Compound  Space group  Method  Result
RuRhCuSn  F-43m  PBEsol  total magnetic moment per atom 0.00 μB per atom
Sm6Mn3Sb4O6  Immm  r2SCAN  cell volume per atom 21.0 A^3/atom
Si2P4O3F2  P21  HSE06  calculated E_gap 1.19 eV
Sc2NH  P3m1  r2SCAN  calculated E_gap 0.00 eV
SrCuSb2  P4/nmm  r2SCAN  E_f -0.59 eV atom⁻¹
RbZn(SO4)Cl  P21/c  r2SCAN  highest zone-centre vibrational wavenumber excluding the longitudinal-optical (LO) shift 1242 cm⁻¹; dominant Raman peak position (700–1400 cm⁻¹ window) 1004 cm⁻¹; absolute Raman efficiency of the dominant line in the 700–1400 cm⁻¹ window 36.1 10⁻⁹ per cm and steradian; combined scattering efficiency of all Raman peaks from 700 to 1400 cm⁻¹ (longitudinal optical phonons omitted) 58.8 10⁻⁹ per cm and steradian; peak area of the strongest Raman mode in the 700–1400 cm⁻¹ region normalized to the area of the entire spectrum 22 %
NaOCN  P63mc  r2SCAN  E_f -1.04 eV atom⁻¹
Ti2Sn  P63/mmc  r2SCAN  crystal density 6.53 g cm⁻³; ΔE vs. competing phases 16 meV per atom; cohesive energy 4.55 eV atom⁻¹; density of states at the Fermi level 0.26 per eV per atom